{"compound": "an isolated pair of neutral Ba and W atoms", "system": "lowest electronic state found, the interaction energy over the bare nuclei's repulsion", "method": "scalar-relativistic r2SCAN", "remark": "not checked against measurements; lacks spin-orbit coupling, which matters here", "screening function χ at an internuclear separation of 2 Å": 7.97e-05, "screening function χ at an internuclear separation of 2.2 Å": 7.23e-06, "screening function χ at an internuclear separation of 2.4 Å": -3.14e-05, "screening function χ at an internuclear separation of 2.6 Å": -5e-05}
{"compound": "pair of neutral Ta and Bi atoms in vacuum", "system": "lowest state found, V(r)/(Z_1Z_2e²/4πε_0r)", "method": "scalar-relativistic r2SCAN", "remark": "not checked against measurements; lacks spin-orbit coupling, which matters here", "screening function χ at an internuclear separation of 1.2 Å": 0.00207, "screening function χ at an internuclear separation of 1.3 Å": 0.00149, "screening function χ at an internuclear separation of 1.4 Å": 0.00106, "screening function χ at an internuclear separation of 1.5 Å": 0.000756, "screening function χ at an internuclear separation of 1.6 Å": 0.000530, "screening function χ at an internuclear separation of 1.8 Å": 0.000236}
{"compound": "pair of neutral S and Sr atoms in vacuum", "system": "lowest state found, V(r)/(Z_1Z_2e²/4πε_0r)", "method": "scalar-relativistic r2SCAN", "remark": "not checked against measurements", "screening function χ at an internuclear separation of 0.5 Å": 0.0681, "screening function χ at an internuclear separation of 0.6 Å": 0.0463, "screening function χ at an internuclear separation of 0.7 Å": 0.0336, "screening function χ at an internuclear separation of 0.8 Å": 0.0252, "screening function χ at an internuclear separation of 0.9 Å": 0.0190, "screening function χ at an internuclear separation of 1 Å": 0.0140}
{"compound": "pair of neutral Nb and Te atoms in vacuum", "system": "lowest state found, V(r)/(Z_1Z_2e²/4πε_0r)", "method": "scalar-relativistic r2SCAN", "remark": "not checked against measurements", "screening function χ at an internuclear separation of 2.4 Å": -0.000294}